First-principles data

[r²SCAN+U+rVV10] CrTl₄Br₆ (P4/mnc): ⟨q_Bader⟩(Tl) = 0.67 e, ⟨q_Bader⟩(Cr) = 1.28 e, ⟨q_Bader⟩(Br) = -0.66 e
[r2SCAN] ScCu6Au6 (Immm): ⟨q_Bader⟩(Sc) = 1.77 e, ⟨q_Bader⟩(Cu) = 0.22 e, ⟨q_Bader⟩(Au) = -0.51 e
[r²SCAN+rVV10] C₁₅H₁₃NO₇S (P-1): ⟨q_Bader⟩(C) = 0.18 e, ⟨q_Bader⟩(H) = 0.08 e, ⟨q_Bader⟩(O) = -1.03 e, ⟨q_Bader⟩(N) = 0.37 e, ⟨q_Bader⟩(S) = 3.15 e
[r2SCAN] Na2PaTi2S6 (C2/m): ⟨q_Bader⟩(Na) = 0.87 e, ⟨q_Bader⟩(Pa) = 2.27 e, ⟨q_Bader⟩(Ti) = 1.67 e, ⟨q_Bader⟩(S) = -1.22 e
[r2SCAN] Ru₂Cr (Cm): ⟨q_Bader⟩(Cr) = 0.70 e, ⟨q_Bader⟩(Ru) = -0.35 e
[r2SCAN] AmGeF₇ (P2₁): ⟨q_Bader⟩(Am) = 2.40 e, ⟨q_Bader⟩(Ge) = 2.84 e, ⟨q_Bader⟩(F) = -0.75 e
[r²SCAN+rVV10] TaAgTl₂S₄ (P2₁/c): ⟨q_Bader⟩(Tl) = 0.65 e, ⟨q_Bader⟩(Ag) = 0.41 e, ⟨q_Bader⟩(Ta) = 2.04 e, ⟨q_Bader⟩(S) = -0.94 e
[r²SCAN+rVV10] Bi₃In₃Ca₂ (Pmmm): ⟨q_Bader⟩(Ca) = 1.35 e, ⟨q_Bader⟩(In) = -0.19 e, ⟨q_Bader⟩(Bi) = -0.71 e